Simulation summary

Calculations on a neutral Nb antisite on the Mo site (NbMo) in Mo2 Nb2 Si10 Ta1 (space group Fmmm) (45-atom cell, from the pure elements) with r²SCAN+rVV10 yield a defect formation energy of 0.01 eV. Calculations on a neutral vacant Al site (VAl) (site 2 of 3) in Al5 Co4 Fe1 (space group P4/mmm) (40-atom cell, from the pure elements) with MACE-MPA-0 (machine-learned potential) yield a defect formation energy of 3.07 eV. With optPBE-vdW, we obtain for a neutral Ti antisite on the Nb site (TiNb) in Hf1 N4 Nb1 Ti2 (space group P4mm) (32-atom cell, from the pure elements) (remark: doubtful: it includes the strain energy of another functional's geometry) a defect formation energy of -1.57 eV. With SCAN+rVV10, we obtain for a neutral vacant Rh site (VRh) (site 1 of 3) in Ge1 Rh4 Sb3 Sr2 (space group P-4m2) (30-atom cell, from the pure elements) (remark: doubtful: it includes the strain energy of another functional's geometry) a defect formation energy of 1.17 eV. With r²SCAN+rVV10, we obtain for a neutral vacant Ni site (VNi) in Ca2 Ni2 Zn1 (space group Immm) (40-atom cell, from the pure elements) a defect formation energy of 0.76 eV. Calculations on a neutral vacant Mg site (VMg) in Ga1 Mg1 Pd1 Rh1 (space group F-43m) (32-atom cell, from the pure elements) with hybrid DFT (HSE06) (remark: doubtful: it includes the strain energy of another functional's geometry) yield a defect formation energy of 1.65 eV. Calculations on the neutral H interstitial (H_{i}) in Ca1 Cl3 In1 (space group Cmcm) (30-atom cell, from the pure elements) with rVV10 yield a defect formation energy of 1.70 eV. Calculations on a neutral vacant C site (VC) in C2 Nb4 Sn1 Zn1 (space group P-6m2) (32-atom cell, from the pure elements) with DFT (PBEsol) yield a defect formation energy of 2.74 eV. Calculations on the neutral La self-interstitial (La_{i}) in Ag2 In1 La5 (space group I4/mcm) (32-atom cell, from the pure elements) with OFR2 (remark: doubtful: it includes the strain energy of another functional's geometry) yield a defect formation energy of 0.65 eV. With r²SCAN+SOC, we obtain for the neutral N interstitial (N_{i}) in Pd1 Pt2 Zn3 Zr3 (space group P31m) (27-atom cell, from the pure elements) (remark: doubtful: it includes the strain energy of another functional's geometry) a defect formation energy of -0.61 eV. Calculations on a neutral vacant Ge site (VGe) in Cl3 Ge1 Na1 (space group R3c) (30-atom cell, from the pure elements) with hybrid DFT (HSE06) (remark: doubtful: it includes the strain energy of another functional's geometry) yield a defect formation energy of 1.00 eV. With TM, we obtain for a neutral Ti vacancy (17-fold site) in Ti5Si3N (space group P63/mcm) (36-atom cell, from the pure elements) (remark: doubtful: it includes the strain energy of another functional's geometry) a defect formation energy of 4.85 eV. With DFT (PBEsol), we obtain for a neutral vacant Ag site (VAg) (next to 3 Ag and 5 Au) in Ag5 Au5 Ba2 (space group Pmmm) (24-atom cell, from the pure elements) a defect formation energy of 0.81 eV. With PET-OMAD-S (machine-learned potential), we obtain for a neutral Si vacancy in Ca5InSi2 (space group Fmmm) (32-atom cell, from the pure elements) a defect formation energy of 1.43 eV. Calculations on a neutral Sb antisite on the Pd site (SbPd) (site 2 of 2) in In1 Pd6 Sb1 (space group P-6m2) (24-atom cell, from the pure elements) with DFT (r2SCAN) yield a defect formation energy of 0.76 eV. With DFT (r2SCAN), we obtain for a neutral Sc vacancy (14-fold site) in Sc4PdGa3 (space group P4/mmm) (32-atom cell, from the pure elements) a defect formation energy of 1.97 eV. Calculations on a neutral vacant Se site (VSe) (site 1 of 3) in ordered MoSe1.5Te0.5 (space group R3m) (24-atom cell, from the pure elements) with hybrid DFT (HSE06) (remark: doubtful: it includes the strain energy of another functional's geometry) yield a defect formation energy of 3.23 eV. Calculations on a neutral vacant Co site (VCo) (4-fold site) in Co7 Ge6 Ti4 (space group Im-3m) (34-atom cell, from the pure elements) with MS1 (remark: doubtful: it includes the strain energy of another functional's geometry) yield a defect formation energy of 1.69 eV. With r²SCAN+rVV10, we obtain for a neutral vacant Se site (VSe) (site 3 of 5) in Mo3 Se5 Te3 W1 (space group Pm) (24-atom cell, from the pure elements) a defect formation energy of 3.44 eV. Calculations on a neutral vacant P site (VP) (site 5 of 5) in ordered GaP0.625As0.375 (space group P1) (32-atom cell, from the pure elements) with TM (remark: doubtful: it includes the strain energy of another functional's geometry) yield a defect formation energy of 3.32 eV. Calculations on the neutral Si self-interstitial (Si_{i}) in magnesium silicide (space group P-62m) (54-atom cell, Mg-rich) with DFT (r2SCAN) yield a defect formation energy of -0.40 eV. Calculations on the neutral H interstitial (H_{i}) in Cd1 Mg1 S3 Zn1 (space group Cm) (36-atom cell, from the pure elements) with hybrid DFT (HSE06) (remark: doubtful: it includes the strain energy of another functional's geometry) yield a defect formation energy of 2.35 eV. With DFT-LDA, we obtain for a neutral Al antisite on the Ga site (AlGa) (next to 4 Sb) in Al1 As2 Ga4 Sb3 (space group Cm) (30-atom cell, from the pure elements) (remark: doubtful: it includes the strain energy of another functional's geometry) a defect formation energy of -0.08 eV. With r²SCAN+rVV10, we obtain for a neutral vacant Ni site (VNi) in Ni1 Ru1 Sc1 Si2 (space group I-4m2) (25-atom cell, from the pure elements) a defect formation energy of 2.52 eV. With DFT (r2SCAN), we obtain for a neutral Co antisite on the Cr site (CoCr) in As1 Co5 Cr1 (space group P4/mmm) (28-atom cell, from the pure elements) (remark: doubtful) a defect formation energy of -0.21 eV. With AM05, we obtain for a neutral S-on-Se antisite (next to 3 Pb and 3 Sn) in Pb2Sn2SSe3 (space group R-3m) (32-atom cell, from the pure elements) (remark: doubtful: it includes the strain energy of another functional's geometry) a defect formation energy of 0.17 eV. With DFT-LDA, we obtain for a neutral vacant Sb site (VSb) (4-fold site) in Mg4 Rb1 Sb3 (space group R-3m) (32-atom cell, from the pure elements) a defect formation energy of 2.56 eV. Calculations on the neutral N interstitial (N_{i}) in Sb2 Ti6 V1 (space group P-62m) (27-atom cell, from the pure elements) with rev-vdW-DF2 (remark: doubtful: it includes the strain energy of another functional's geometry) yield a defect formation energy of -2.92 eV. With hybrid DFT (HSE06), we obtain for a neutral Au interstitial in Sr2Au4InGa3 (space group P-4m2) (30-atom cell, from the pure elements) (remark: doubtful: it includes the strain energy of another functional's geometry) a defect formation energy of 0.90 eV. Calculations on the neutral Sn self-interstitial (Sn_{i}) in Cd3 Pb4 Se8 Sn1 (space group Pm) (32-atom cell, from the pure elements) with MACE-MPA-0 (machine-learned potential) (remark: doubtful: a label or description may not fit the structure that was computed) yield a defect formation energy of 0.91 eV. With DFT-LDA, we obtain for the neutral H interstitial (H_{i}) in Ge1 Ni6 Pt1 (space group P-6m2) (24-atom cell, from the pure elements) (remark: doubtful: it includes the strain energy of another functional's geometry) a defect formation energy of -0.56 eV. With BLYP, we obtain for a neutral vacant Cu site (VCu) (14-fold site) in Cu4 Mg1 Ti1 (space group P4/mmm) (24-atom cell, from the pure elements) (remark: doubtful: it includes the strain energy of another functional's geometry) a defect formation energy of 0.95 eV.